- intralayer H interstitial in free-standing monolayer GaSe: rev-vdW-DF2 (remark: one charge is never the lowest in HSE06 (negative U); its spin or shape changed in this method; such values missed their lab check) transition level ε(+1/0) measured from the VBM 1.39 eV, transition level ε(+1/0) measured down from the CBM 0.47 eV, defect level ε(+1/0) with respect to the vacuum level -4.62 eV, transition level ε(0/-1) measured from the VBM 0.96 eV, transition level ε(0/-1) measured down from the CBM 0.91 eV, defect level ε(0/-1) with respect to the vacuum level -5.06 eV
- Hf2Si2O5N2 in non-crystalline form, reaction Hf-O + HCl → Hf-Cl + H-O of one molecule with one Hf-O bond, cleavage of one 2.04 Å bond selected for a low-lying TS, attacked Hf coordinated to 2 N and 3 O, departing O to 3 Hf at 100° and 143° relative to the cleaved bond: rev-vdW-DF2 on r²SCAN+rVV10 geometries (remark: the same calculation in r2SCAN+rVV10 missed its lab check on reaction energies; a learned potential made the glass; the search is unsure in glasses with a metal; the molecule splits at another bond first; the attacked bond doesn't fully break) energy change on reaction, starting from the free gas and the gas-free glass (negative when favoured) -1.02 eV
- the aqueous cleavage of the Ga-O bond of Ga(OH)F(H2O)-OGa(OH)2(H2O) (a cluster model of Ga2O3) by HF with H3O⁺, 3 further explicit waters, etchant at 1 mol/L, its parts already together, a path on which the metal first binds the new group: r²SCAN-D4/SMD//B3LYP-D4 (remark: this method missed its lab check; the metal has fewer neighbors than in many solids, so may react far more easily than its film; the metal may hold too few waters; ωB97M-V's barriers on metals are below measured ones; forms with a further bridge, which can be much lower, were left out) ΔG‡(25 °C, largest rise from reactants or any earlier minimum) 30.8 kJ/mol, log10 of the per-bond transition state theory rate in s⁻¹ at 25 °C with 1 M preformed etchant complex 7.4
- reaction Ni(CH2CHCH2)(Cp)* → Ni(cyclo[CCHCHCHCH])(CH2CHCH2)* + H* on Al-terminated NiAl(100): r²SCAN+rVV10//rev-vdW-DF2 (remark: this method puts whole depositions too far uphill; an adsorbate's ring lies on the surface, and has nearly left its metal) reaction energy at infinite separation of the adsorbed species -0.69 eV
- CdTe (space group F-43m) doped with 4.5×10²⁰ cm⁻³ As occupying 3.12% of the Te sublattice, periodic doping, neutral charge state, lattice vectors held at pristine r2SCAN+rVV10 values, SOC off: LAK on r²SCAN geometries (remark: not checked against measurements) VBM shift upon doping, with host-core alignment 0.079 eV, spectral weight retained by the valence band edge 94 %, As-projected weight of the valence-band edge 5.6 %, conduction-band shift ΔE_c relative to the undoped crystal, aligned at the host cores 0.020 eV, unfolded spectral weight of the conduction band minimum 100 %, fraction of the conduction band edge state on arsenic 1.5 %
- InGaZnO4 quenched into the amorphous state at 270 K ps⁻¹, O atom (neighbours Ga at 1.86 Å (which has 4 O), Ga at 1.90 Å (4 O), Zn at 2.10 Å (4 O)), quenched sample no. 8, free of defects, convolved with a 1 eV broadening function, energies calibrated on the observed peak of ZnO: r²SCAN with half a core hole (remark: such values missed their lab check; a learned potential made the glass) leading-edge position of the O K-edge XAS at σ_abs = 0.25 Mb 532.37 eV, centre of gravity of the oxygen K-edge X-ray absorption spectrum over 528–548 eV 538.83 eV, O K-edge XANES peak energy (peak 1 of 2) 534.8 eV, energy position of oxygen K-edge XANES peak 2 of 2 538.0 eV
- Si-site P substitution at the coincidence interface joining tetragonal MoSi2(110) to O-terminated α-quartz-type SiO2(0001), solute on the most open Si site, one per 1.59 nm², 9:7 cell match, 19° rotation, SiO2 strain 4.4% and 4%: r²SCAN (remark: not checked against measurements; an idealized interface, with no sites tried inside the SiO2; the partner has distorted) E_seg vs. substitutional solute in bulk MoSi2 (E_seg < 0: segregation favored) -0.63 eV
- amorphous multicomponent oxide with In, Ga and Zn cations in a mole ratio of 2:3:1, Zn atom (bonded to 4 O; 2.96 Å from the defect) at an O vacancy (charge +2; the missing O was bonded to 1 In and 2 Ga; nearest metals Ga at 2.2 Å, In at 2.2 Å, Ga at 2.8 Å, Zn at 3.0 Å and In at 3.1 Å): r²SCAN (remark: not checked against measurements; a learned potential made the glass; without the cell's charged background, about 0.2 eV higher per unit of positive charge; with the core hole its sign may differ) Zn 1s XPS binding energy shift (initial-state approximation) referenced to the mean of all Zn sites in the defect-free film 0.18 eV, Zn 1s binding energy shift in the initial-state approximation, relative to the same atom without the defect -0.12 eV
- excess nitrogen atom in a-Ti35Al15N50, in one cell, at the most stable site, with nearby atoms Al 1.84, Ti 1.89, Ti 2.06, Ti 2.26, Ti 2.40 Å away: r²SCAN (remark: a learned potential made the glass) N Bader charge -1.86 e, N partial volume (approx.) 5.5 Å3, difference in total cell moment, with added N minus host alone 1.41 Bohr magnetons, greatest distance moved by a host atom (one of the aluminum atoms) 0.45 Å
- Si2CN4 in Aea2, Ru on C's site: r²SCAN with HSE06 band edges (remark: a further charge may be stable; the carriers may be the host's own; a charge may not be stable) q_max (stable charge states) 2 e, lowest stable net charge -4 e
- Mo substituting for Ti at the coherent interface of C54 TiSi2(001) with O-terminated α-quartz SiO2(0001), substituting on the most open Ti site, one solute atom per 0.59 nm², matched at 1:1 surface cells, rotated by 0.1°, SiO2 strained by -2.9% and -3.4%, with a the shortest axis and c the longest: r²SCAN (remark: not checked against measurements; an idealized interface, with no sites tried inside the SiO2) E_seg vs. substitutional solute in bulk TiSi2 (E_seg < 0: segregation favored) 0.47 eV
- monoclinic hafnium oxide, nitrogen–nitrogen defect pair (N_{O}–N_{O}), 3-fold Hf-coordinated O site (mean distance 2.08 Å) and 3-fold Hf-coordinated O site (mean distance 2.08 Å), total magnetic moment 2 μB for q = +2 and 1 μB for q = +1: HSE (remark: the spin is unsure; such barriers missed their lab check, and real ones can be far lower) electron capture barrier E_b (classical, CCD, initial charge state q = +2) 0.95 eV, activation barrier for capture of an electron at charge +2, Marcus model 0.74 eV
- I transfer to the surface (SiH2I2* → SiH2I* + I*) on the Si-terminated NbSi2(10-12) slab with a preadsorbed Br layer of 6.5 atoms nm⁻², slab area 1.53 × 10⁻¹⁴ cm² per cell: harmonic transition-state theory on rev-vdW-DF2 (remark: this method missed its lab check on clean surfaces' barriers; the surface itself rearranges; the layer rearranges into a higher form than its reference, and a lower one may exist; the barrier may be too low, as DFT didn't follow the whole path) decadic logarithm of the forward rate coefficient in s⁻¹ at 200 °C -4.2, decadic logarithm of the forward rate coefficient in s⁻¹ at 300 °C -1.4, decadic logarithm of the forward rate coefficient in s⁻¹ at 400 °C 0.6, log10 of the reverse reaction rate per site in s⁻¹ at unit coverages and 300 °C 2.0, log10(reaction probability per collision from the gas) at 300 °C, site blocking by the layer ignored -14.8
- amorphous multicomponent oxide with In, Ga and Zn cations in a mole ratio of 3:1:1, O atom (bonded to 1 In and 2 Ga; 2.55 Å from the defect) at interstitial H (charge -1; as H on metal; nearest metals In at 1.9 Å, In at 1.9 Å, Ga at 3.2 Å, Ga at 3.3 Å and Ga at 3.3 Å): r²SCAN (remark: not checked against measurements; a learned potential made the glass; usually not the lowest form at this charge; without the cell's charged background, about 0.2 eV higher per unit of positive charge; with the core hole its sign may differ) O 1s XPS binding energy shift (initial-state approximation) referenced to the mean of all O sites in the defect-free film -0.23 eV, O 1s binding energy shift in the initial-state approximation, relative to the same atom without the defect -0.25 eV
- amorphous HfAl2O5, one H2 molecule, at one cell's bottleneck, centred 1.61 Å from the nearest atom of the undisturbed glass, closest contact H to O 1.74 Å, at the transition state: r²SCAN+rVV10 (remark: a learned potential made the glass; bonds of the glass change; for the intact gas, which may also react with the glass; one of the path's saddles is unconfirmed, so the barrier may be too low) total Bader charge of the molecule -0.09 e, separation of the bonded atoms in the molecule 0.748 Å, maximum displacement d_max of any glass atom 0.52 Å, glass deformation energy E_def 0.84 eV
- initially clean TiN(100) surface with H added to a coverage of 2.8 × 10¹⁴ cm⁻², recoil ejection of TiH from the surface, recoil: 8.873 eV to whole TiH, direction: outward normal, Ti-N bonds to surface: 5, depth of group's Ti below highest atom: 1.74 Å, cell: 0.71 nm², temperature: 0 K, one trajectory: r²SCAN molecular dynamics upward displacement of the TiH after 8.8 fs 0.510 Å, upward displacement of the TiH after 19.3 fs 1.06 Å, upward displacement of the TiH after 29.8 fs 1.52 Å, upward displacement of the TiH after 44.8 fs 2.02 Å, upward displacement of the TiH after 64.3 fs 2.50 Å, upward displacement of the TiH after 91.3 fs 3.02 Å
- HfSiO4 in non-crystalline form, reaction Si-O + HBr → Si-Br + H-O of one molecule with one Si-O bond, 1.61 Å Si–O bond, the one site taken for a low TS, attacked Si neighbours 4 O, leaving O neighbours 1 Si and 1 Hf, 109° to the bond, FS: r²SCAN+rVV10 (remark: a learned potential made the glass; other bonds change too; the attacked bond doesn't fully break) attacked-Si Bader charge 3.16 e, Bader charge q(O) of the leaving atom -1.44 e, net atomic charge of the molecule's Br from Bader analysis -0.65 e, atoms-in-molecules (AIM) net charge of the transferred hydrogen 0.67 e
- otherwise H-covered Si(110), band of the umbrella of CH3 bonded to Ga (2 modes per cell) at the reacting site after the step Ga(CH3)3(g) → Ga(CH3)2* + CH3* (at two bonded surface atoms (bare Si and bare Si)), 1.3 nm² cell: r²SCAN+rVV10 (remark: the product may have lower forms) intensity-weighted band centre (harmonic) 1201 cm-1, ν̃_harm with H replaced by ²H 930 cm-1
- BAs (F-43m) at 6.25% Ge occupancy of the B site (2.3×10²¹ Ge atoms per cm³), periodically doped with neutral impurities, r2SCAN cell parameters from before doping, excluding SOC: r²SCAN (remark: the same calculation in HSE06 missed its lab check) calculated bandgap shift upon doping, measured between the host-like band edges -0.148 eV
- aluminum antimonide in F-43m, struck Al lattice atom, 4-fold coordinated by Sb, 144 atoms in the cell, 0 K, knock-on direction ≈3° from [111] and 3° from an outward bond vector, Sb atom 2.7 Å ahead and 0.1 Å off that line, one run with recoil energy 13.1 eV: PBEsol on r²SCAN geometries (remark: not checked against measurements) stored defect energy after relaxation 3.82 eV
- diffusion of the pair of substitutional Al and a vacancy on Si sites along the Σ11 (113)[1-10] symmetric tilt grain boundary in fluorite CoSi2: RPBE (remark: not checked against measurements) defect formation energy at the boundary minus that of the same defect in bulk CoSi2 -1.99 eV
- wurtzite GaN co-doped with Be (12.5% of cation sites) and Ge (12.5% of cation sites), cell and ions relaxed to zero stress, one Ga36Be6Ge6N48 SQS cell, single ferroelectric domain: LDA (remark: not checked against measurements) elastic modulus C11 370 GPa, elastic modulus C12 132 GPa, elastic modulus C13 96 GPa, elastic modulus C33 402 GPa, elastic modulus C44 99 GPa
- bixbyite indium oxide in Ia-3, indium-site mercury, charge 0, spin 1/2, on the In site with 6 O at a mean 2.19 Å, about C2 symmetry, nucleus: O with 1 Hg at 2.13 Å and 3 In at 2.19 to 2.23 Å, with the most spin, mean of 2 alike: DD-PBE0 on HSE06 geometries ¹⁷O hyperfine coupling (A_xx + A_yy + A_zz)/3 -43.4 MHz, ¹⁷O anisotropic HFCC A_aniso (A∥ = A_iso + 2A_aniso) -35.3 MHz, eQV_zz/h at the ¹⁷O nucleus -5.46 MHz, spin density integrated over the atom's Voronoi cell 0.208 electrons
- Σ7 (321)[-111] symmetric tilt boundary in fcc Al doped substitutionally with Pb, one Pb atom per 0.30 nm² of GB area, tension normal to the GB at 0 K, lateral lattice parameters fixed, 52-site bicrystal, minimum width 4.9 Å, GB spacing 14 Å, strain relative to the length of the clean bicrystal: r²SCAN (remark: a rearranged structure's, as it gave way in part first, so it may depend much on the loading steps) length of the most elongated Al–Al bond at the maximum stress 5.26 Å, radius of the largest void at peak stress, measured to the nearest nucleus 2.5 Å, maximum lateral displacement between neighbouring atoms at peak stress 1.9 Å